Computed values

hafnium zirconate (HfZrO4) (space group P21), iron interstitial, ordered alloy by HSE06 (remark: a lower state may be missing; this method missed its lab check) → lowest value of q among the stable charge states -2 e
hexagonal gallium(III) nitride, arsenic atom occupying a nitrogen lattice site neighboring a boron atom occupying a gallium lattice site, N↑ − N↓ equivalent to 0 μB at q = +2 and 1 μB at q = +1 by r2SCAN (remark: one charge would lose its carrier to a band; from an extrapolated curve; such values missed their lab check) → Franck–Condon relaxation energy in charge state +2 after a vertical transition from charge state +1 0.33 eV, Huang-Rhys parameter for charge state +2, from the relaxed geometry of charge state +1 8.5
Ti–O bond cleavage in TiF3-OTi(OH)3 (a cluster model of TiO2) by F⁻ in aqueous solution, microsolvated by 3 extra waters, 1 mol/L etchant, metal binds the entering ligand first by PBE0-D3(BJ)/SMD//B3LYP-D4 (remark: this method missed its lab check; the change with temperature is unreliable; the metal has fewer neighbors than in many solids, so may react far more easily than its film; the metal may hold too few waters; ωB97M-V's barriers on metals are below measured ones; forms with a further bridge, which can be much lower, were left out) → base-10 logarithm of the per-bond Eyring rate in s⁻¹ at 80 °C and an etchant concentration of 1 mol L⁻¹ 7.1
Ge DB (Si3≡Ge•) near the relaxed-Si0.75Ge0.25(001)/SiO2 interface, 0.5 Å into the Si0.75Ge0.25 from interface 2, total charge 0, reaction: Ge• + H2O → Ge-OH + H by LC-ωPBE (remark: one path at one site in one model; the released atom ends up bonded, not free; not checked against measurements) → E_IS − E(DB⁰) − E(H2O, gas) -0.07 eV, energy at the top of the minimum-energy path relative to the unreacted neutral dangling bond and isolated H2O 2.01 eV
bare (111)-oriented nickel surface, ordered monolayer of the phosphonic acid C8H19O3P (R-PO(OH)2 → RPO3H* + ½ H2, R = octyl), 3.85 × 10¹⁴ molecules/cm², 1 per cell by r2SCAN+rVV10 on rev-vdW-DF2 geometries (remark: not checked against measurements) → ΔE_rxn per molecule (vs uncoated surface + gas, negative if favourable) -2.38 eV, work function of the bare surface 5.00 eV
rs-AlN with 12.5 cation% Ga and 12.5 cation% Lu, cell and ions relaxed to zero stress, single Al36Ga6Lu6N48 SQS cell by r2SCAN+rVV10 (remark: this method missed its lab check) → total energy relative to the wurtzite structure 363.1 meV per formula unit
the aqueous cleavage of the Si-N bond of SiF3-N(SiH3)2 (a cluster model of silicon nitride) by H3PO4, 6 further explicit waters, etchant at 1 mol/L, associative path by B3LYP-D4/C-PCM (remark: this method missed its lab check; ωB97M-V's Si-N barriers are far below those from measured etch rates) → free energy difference at 25 °C between the two points that fix the ωB97M-V barrier (upper minus lower) 30.7 kJ mol⁻¹
a-In-Ga-O (cation ratio In:Ga = 1:2), Ga atom (neighbours O at 1.81, 1.84, 1.86 and 1.90 Å; nearest metal Ga at 2.70 Å; 3.43 Å from the defect) at an O vacancy (charge +2; the missing O was bonded to 1 In and 2 Ga; nearest metals Ga at 2.1 Å, In at 2.1 Å, Ga at 2.2 Å, Ga at 2.6 Å and Ga at 3.4 Å) by HSE06 on r2SCAN geometries (remark: such values missed their lab check; a learned potential made the glass) → C_Q(⁷¹Ga) 30.0 MHz, asymmetry parameter η of the electric field gradient tensor 0.30
alpha-aluminium oxide, tantalum interstitial, charge +1, spin 1, about S6 symmetry, nucleus: Al with 6 O at 1.83 to 1.98 Å, 3.69 Å from the atom with the most spin, mean of 6 alike by PBEsol on HSE06 geometries (remark: the sign means little, as η is near 1) → e²qQ/h of ²⁷Al 3.06 MHz
otherwise H-passivated diamond(001)-2×1, reaction C2H2(g) → C2H2* (addition to dangling bonds; one C atom bonds to the bare site) at a bare C atom, with an H-terminated C neighbour, 1.01 nm² supercell by rev-vdW-DF2//r2SCAN+rVV10 (remark: r2SCAN+rVV10 missed its lab check on barriers) → E_a from the adsorbed state 0.20 eV, E_TS relative to separated reactants -0.03 eV, reverse barrier 1.37 eV
Ir(111)-(2×2)-O (θ = 1/4, fcc sites), Cl atom (bonded to W, and to Ir of the surface; Cl-W 2.82 Å, Cl-surface Ir 2.34 Å) of intact adsorbed WOCl4, adsorption density 0.98 nm⁻² by r2SCAN ΔSCF on r2SCAN+rVV10 geometries (remark: not checked against measurements; partly dissociated, with a bond stretched by over 18%; at best metastable, as a reacted form is lower; a bond of the surface opens) → Cl 2p3/2 binding energy shift relative to Cl bonded to W in gas-phase WOCl4 (work function of the adsorbate-free surface added) -2.90 eV, Cl 2p3/2 BE shift, initial-state part (adsorbate-free surface WF added, reference: Cl bonded to W in gas-phase WOCl4) -0.47 eV, Cl 2p3/2 BE shift due to final-state effects, referenced to Cl bound to W in WOCl4 vapor (WF of the adsorbate-free surface added to the BE) -2.43 eV
hexagonal aluminium nitride (AlN) (space group P63mc), arsenic on the nitrogen sublattice at a threading mixed dislocation with b = 1/3⟨11-23⟩, 1/3⟨11-23⟩(1-100) slip system, dislocation line along [0001], lowest-energy core configuration found, 1 defect per 10.0 Å of dislocation length by r2SCAN → As nearest-neighbour distance at the dislocation core (q = 0) 2.35 Å, Löwdin atomic charge of As at the dislocation core (defect charge state 0) -0.35 e, lowest-energy site to core center distance (q = 0) 3.7 Å, percentage excess in Voronoi volume, in the pristine core, at its preferred site in charge state 0 17.2 %
fivefold-coordinated site on the α-AlF3 (01-12) surface, ligand transfer F* + BBr3 → Br* + BFBr2, which hands Br to a top Al atom (originally bonded to 5 F), surface area of 1.92 nm² per cell by rev-vdW-DF2//r2SCAN+rVV10 (remark: not checked against measurements; the ligand ends on another atom) → ΔE_reaction, most strongly bound state found to noninteracting products 0.97 eV
bare Pd(111), reaction SiH2Cl2 → SiH2Cl* + Cl* (dissociative adsorption), 1.05 nm² cell by r2SCAN+rVV10 (remark: other bonds change too; r2SCAN+rVV10's magnetism here may be an artefact) → ZPE contribution to the overall reaction energy, from the separated reactants to the product -0.09 eV
a 4-atom Bi cluster on Al(111), lowest form found, unreacted with the surface by PBEsol (remark: the same calculation in r2SCAN+rVV10 missed its lab check) → E_b = [n E_adatom/slab − E_cluster/slab − (n − 1) E_slab]/n -0.10 eV, E_(N−1) + E_1 − E_N (adsorbed clusters and isolated adatom) -0.12 eV, energy released per atom on forming the adsorbed cluster from free gas-phase atoms (positive if exothermic) 3.14 eV, reaction energy for dissociation into adsorbed fragments of 2 and 2 atoms -0.11 eV
tetragonal moly disilicide (MoSi2) (space group I4/mmm), molybdenum atoms randomly occupying silicon lattice sites, 3.2 per 100 lattice sites, i.e. 5% of the Si sublattice, ferromagnetic initialization by LDA on PBEsol geometries (remark: relaxed without spin) → magnetic moment magnitude averaged over atoms 0.00 Bohr magnetons, max. abs. site magnetic moment 0.00 Bohr magnetons
bare NiSi(010), in the setting Pnma, whose b is the shortest axis, O atom (bonded to C, and to Si of the surface) of intact adsorbed dicobalt hexacarbonyl tert-butylacetylene, coverage 0.44 per nm² by r2SCAN ΔSCF on r2SCAN+rVV10 geometries (remark: not checked against measurements; the thin slab distorts; the surface is metastable, as it has a lower form; partly dissociated, with a bond stretched by over 18%; a bond of the surface opens) → ΔE_B(O 1s) + Φ(adsorbate-free surface), relative to gaseous Co2(CO)6(HC≡CtBu), O bonded to C -2.43 eV, initial-state part of the O 1s shift (relative to O bonded to C in gaseous CCTBA, after adding the adsorbate-free surface's work function) -0.08 eV, final-state (screening) part of the O 1s shift (relative to O bonded to C in gaseous CCTBA, after adding the adsorbate-free surface's work function) -2.35 eV
O vacancy with added N near the amorphous Al2O3/amorphous InGaZnO4 interface, in the amorphous InGaZnO4, 6.6 Å away from interface 2 by r2SCAN (remark: one site in one model; a metastable level in HSE06; the glass itself may hold the carrier; the defect moves or rebonds away from this site; includes a wider rearrangement of the stack; an unsure charge correction; the same calculation in HSE06 missed its lab check) → E_t − E_v (+5/+4), a-InGaZnO4 1.14 eV
a-Ga-Zn-O (cation ratio Ga:Zn = 1:5), O atom (bonded to 4 Zn; 3.58 Å from the defect) at an O vacancy holding two H (charge 0; as two H on metals; the missing O was bonded to 2 Ga and 1 Zn; nearest metals Ga at 1.8 Å, Zn at 2.0 Å, Ga at 2.8 Å, Zn at 3.2 Å and Zn at 3.3 Å) by r2SCAN (remark: not checked against measurements; a learned potential made the glass; includes a lasting rearrangement of the glass; with the core hole its sign may differ) → O 1s binding energy shift in the initial-state approximation, relative to the O mean in the pristine film -0.20 eV, initial-state O 1s core-level binding energy shift relative to the same atom in the defect-free structure -0.04 eV
an O vacancy near the interface of amorphous HfO2 on monolayer MoS2, 5.0 Å into the amorphous HfO2 from interface 2, at a site bonded to 3 Hf by HSE06+D3(BJ) (remark: one site in one model; shallow levels aren't counted; the defect moves or rebonds away from this site; a lower structure may be missing) → stable net charge for a Fermi energy anywhere between the band edges of the MoS2 monolayer 2 e
anatase TiO2 (I41/amd) with a 3.12% Zr fraction on the Ti sublattice (9.1×10²⁰ cm⁻³), without spin-orbit coupling, periodic arrangement of neutral dopant atoms, undoped bulk r2SCAN cell dimensions by LAK on r2SCAN geometries (remark: not checked against measurements) → dopant-induced VB edge shift (host-core reference) -0.012 eV, unfolded spectral weight of the valence band maximum 99 %, zirconium character of the valence band edge 0.1 %, conduction-band shift ΔE_c relative to the undoped crystal, aligned at the host cores 0.019 eV, conduction-band-edge spectral weight after doping 97 %, Zr character of the CBM 0.6 %
bare p(2×2) buckled-dimer (100) surface of silicon modified by adding 5.1 HBr per square nanometer, recoil ejection of SiHBr from the surface, COM kick to SiHBr along the outward normal, E_recoil = 10.37 eV, 2 Si-Si bonds to slab, group's Si at depth 2.12 Å from topmost atom, A_cell = 1.18 nm², T = 0 K, one run by r2SCAN molecular dynamics → SiHBr center-of-mass kinetic energy along the surface normal at 121.1 fs 2.27 eV, SiHBr center-of-mass kinetic energy along the surface normal at 147.5 fs 2.08 eV
surface reaction CH3CH2OH* → CH3CHOH* + H* on the (0001) face of ruthenium at an initial methylcyclopentadienyl (MeCp) coverage of 1.9 nm⁻², in-plane cell area 1.59 nm² by rev-vdW-DF2 (remark: this method missed its lab check on clean surfaces' barriers; any barrier to entering the layer is left out) → transition-state energy referenced to the vapour-phase reactant 0.15 eV
bare β-Si3N4(0001), C atom (in C6H14NSi; bonded to H, N and 2 C; one of 2 alike) of reacted SiH3(NiPr2) (split into C6H14NSi (on N and Si), H (on Si) and 2 × H (on N)), coverage 0.67 per nm² by r2SCAN ΔSCF on r2SCAN+rVV10 geometries (remark: its lab check passed, but had no case like this; the surface is metastable, as it has a lower form; other products may be lower) → C 1s binding energy (referenced to the vacuum level of the adsorbate-free surface, calibrated to one measured line) 291.07 eV